Formula & Symmetry & Method & Remark & Energy of formation [eV/atom] \\
\hline
Ga$_2$AlAsSb$_2$ & P3m1 & r2SCAN+SOC & doubtful: it includes the strain energy of another functional's geometry & -0.29 \\
Mg$_4$Pb$_2$Se$_5$S & C2/m & r²SCAN & - & -1.18 \\
Pb$_2$HfOS$_3$ & Immm & r²SCAN & - & -1.45 \\
KGeAs & R3m & PET-OMat-S (machine-learned potential) & - & -0.32 \\
NaYSSe & R3m & HSE06 & - & -2.00 \\
CsLiI$_2$ & P4/nmm & HSE06 & - & -1.58 \\
ScHf$_2$N$_3$ & Immm & GGA-PBEsol & doubtful: two programs disagree under PBEsol & -2.01 \\
Pb2AsI & R-3m & r²SCAN & - & -0.46 \\
Pb3S2Cl2 & C2/m & GGA-PBEsol & - & -0.81 \\
Zn$_2$PS$_4$ & I-42m & GGA-PBEsol & - & -0.38 \\
BiInO3 & Pnma & GGA-PBEsol & - & -1.42 \\
Na$_2$Li$_2$CaP$_2$ & R-3m & r²SCAN & - & -0.82 \\
GaAl$_3$P$_3$Sb & Pmm2 & WC & - & -0.39 \\
RbPtO$_6$I & P312 & r2SCAN+D3(BJ)-ATM & - & -0.84 \\
GeSSe & Pmn2$_1$ & r2SCAN+D3(BJ) & - & -0.26 \\
HfAgGa & Amm2 & GGA-PBEsol & - & -0.30 \\
Mg$_2$HfO$_4$ & C2/m & SevenNet-l3i5+D3(BJ) (machine-learned potential) & - & -3.07 \\
monoclinic Ta2WCN2 & Pm, monoclinic & AM05 & - & -0.69 \\
Ba$_4$Te$_3$Se & Pm-3m & HSE06 & - & -2.09 \\
CaV$_2$Ga$_4$ & I4/mmm & AM05 & - & -0.34 \\
WCo$_2$ & Fd-3m & GGA-PBEsol & - & -0.03 \\
LiNiBr$_4$ & I-4 & GGA-PBEsol & not the ground state & -0.72 \\
HfZrPt$_2$Ga$_4$ & Amm2 & MS0 & - & -0.88 \\
Sn$_4$SSe$_7$ & P3m1 & rVV10 & - & -0.32 \\